formula & symmetry & system & theory & remark & result \\
\hline
interface of Si with Ge0.875Sn0.125, (001) orientation, at the in-plane lattice constant of Ge & - & - & HSE06 with spin–orbit coupling & - & CBM of Ge0.875Sn0.125 relative to Si 0.692 eV; VBM of Si relative to Ge0.875Sn0.125 -0.777 eV; calculated bandgap of Si 0.469 eV \\
tetragonal SrCu2O2 (100)/hexagonal MoS2 (0001) heterojunction & - & - & r²SCAN+rVV10 with HSE06 band edges & - & VBM of SrCu2O2 relative to MoS2 0.266 eV; CBM of SrCu2O2 relative to MoS2 1.91 eV \\
interface of InAs with GaAs0.5625Sb0.4375, (001) orientation, at the in-plane lattice constant of InP & - & - & HSE06 with spin–orbit coupling & - & CBM of GaAs0.5625Sb0.4375 relative to InAs 0.577 eV; VBM of InAs relative to GaAs0.5625Sb0.4375 -0.206 eV; calculated bandgap of InAs 0.319 eV; calculated bandgap of GaAs0.5625Sb0.4375 0.690 eV \\
rhombohedral Bi3Se4 (0001) grown on cubic BaF2 (111) & - & - & r²SCAN+rVV10 & this method failed a lab check: work of separation & work of separation (WoS) 0.345 J/m^2 \\
Fe(110) on Ca-ended CaSnO3(010) (orthorhombic perovskite structure) & - & - & r²SCAN+rVV10 with HSE06 band edges & - & n-type barrier height 0.359 eV \\
bilayer with WS2 on top of MoSe2 & - & - & r²SCAN+rVV10 with HSE06 band edges & - & CBM of WS2 relative to MoSe2 0.0252 eV \\
cubic ZnSe (110) grown on cubic InP (110) & - & - & r²SCAN+rVV10 & - & work of separation (WoS) 1.36 J/m^2; shortest distance across the interface 2.33 Å; interfacial dipole shift 0.108 eV \\
WTeS on MoSeS & - & - & r²SCAN+rVV10 & - & interface binding energy 17.7 meV/Å^2; interlayer distance d 3.34 Å; dipole-induced potential step at the interface -0.0213 eV \\
R-3m YOF(0001) on C2/m MnPS3(001) & - & - & r²SCAN+rVV10 with HSE06 band edges & - & VBM of YOF relative to MnPS3 -0.544 eV; CBM of YOF relative to MnPS3 3.13 eV \\
monoclinic HfO2 (10-1)/monoclinic La2SiO5 (100) heterojunction, coincidence cell 2 & - & - & r²SCAN+rVV10 with HSE06 band edges & - & VBM of HfO2 relative to La2SiO5 -0.0344 eV; CBM of HfO2 relative to La2SiO5 -0.611 eV \\
Ba7SrPb4Ti4O24 & P-43m & partner: Ag(001) & r²SCAN & - & adhesion work on the Ag(001) surface (r2SCAN meta-GGA) 1.15 J/m^2; wetting ratio with the silver (001) surface calculated using the r²SCAN meta-GGA 0.58 \\
hexagonal TaSi2 (0001) grown on tetragonal SnF4 (001) & - & - & r²SCAN+rVV10 & this method failed a lab check: work of separation & work of separation (WoS) 1.33 J/m^2 \\
In0.125Al0.3125Ga0.5625N/GaN on GaN(0001) & - & - & HSE06 with spin–orbit coupling & this method failed a lab check: barrier for holes & VBM of In0.125Al0.3125Ga0.5625N relative to GaN -0.0110 eV \\
cubic Li2S (111) grown on tetragonal AgInS2 (101), coincidence cell 2 & - & - & r²SCAN+rVV10 & - & work of separation (WoS) 0.457 J/m^2; shortest distance across the interface 2.31 Å; interfacial dipole shift -1.94 eV \\
cubic Cs (110) grown on hexagonal AlN (11-20) & - & - & r²SCAN+rVV10 & this method failed a lab check: work of separation & work of separation (WoS) 0.402 J/m^2 \\
V3Cr & Fm-3m & NSP calculation & r²SCAN & - & formation energy per atom 0.04 eV per atom \\